DFT results

barium iron tantalate (Ba2FeTaO6) (space group P4/mmm), neutral O vacancy (VO) (next to 2 Fe), supercell of 30 atoms / PBEsol (remark: not the ground state) / average DOS within approximately ±0.4 eV of the Fermi level: 0.273 states/eV per atom / spin polarisation of the electronic states near the Fermi level: -66.27 % / net spin magnetic moment per cell: 11.14 μ_B / maximum local spin moment: 3.272 μ_B
MoNi2 (space group P6/mmm), (10-11) surface, 10.2-Å-thick slab / BLYP / average DOS within approximately ±0.2 eV of the Fermi level: 1.017 states/eV per atom
Ag8Au2Sn2BiSb3 (space group Fmm2) / PET-MAD-S 1.6 (machine-learned potential) / atomic volume: 21.0 A^3/atom
NbW4Mo2 (space group Fmm2) / PET-OMAD-S (machine-learned potential) / atomic volume: 15.8 A^3/atom
InGa2AlO6 (space group C2/c), (1 1 0) surface, 13.0-Å-thick slab / LDA (VWN) / calculated VBM–CBM gap: 2.00 eV
CaMgGa2Al, thin film exposing the (100) face, thickness: approx. 11 Å / HISS / calculated VBM–CBM gap: 0.00 eV
CoCuIn3 (space group P3m1) / PBEsol / lowest q = 0 optical phonon frequency ν_opt (minus sign if imaginary): 104.4 1/cm
Ga2Al3N4P (space group R3m), C on the N site (CN) (site 3 of 4), 1 of 12 replaced / r2SCAN-L / average DOS within approximately ±0.4 eV of the Fermi level: 0.045 states/eV per atom
ZrPtIn5 (space group P4/mmm), Al on the In site (AlIn) (11-fold site), 1 of 20 replaced / PBEsol / average DOS within approximately ±0.4 eV of the Fermi level: 0.446 states/eV per atom
NiIn2 (space group Fddd), (0 1 0) surface, 4.7-Å-thick slab / LDA (remark: doubtful: it includes the strain energy of another functional's geometry) / surface energy per unit area: 1.16 J/m²
Sc2TeS (space group R3m) / v2-sregTM / calculated VBM–CBM gap: 0.00 eV
Pt5S5Se3Te2 (space group P3m1), neutral S-on-Pt antisite defect (SPt) (site 3 of 5), pure-element reservoirs, 45-atom supercell / r2SCAN+D3(BJ) / defect formation enthalpy ΔHf: 2.43 eV